Simulation summary

Formula & System & Functional & Remark & Direct non-radiative multiphonon capture cross-section for electrons at 300 K, defect initially in charge state 0 [cm²] \\
\hline
4H-SiC & complex of P replacing Si and antisite C on the Si sublattice, kk configuration on Si sites, total magnetic moment 1 μ_B for q = 0 and 0 μ_B for q = -1 & DD-r²SCAN + one-dimensional multiphonon theory with HSE06 coupling & one charge is never the lowest (negative U); such values missed their lab check badly, and real capture can be far faster & 7e-15 \\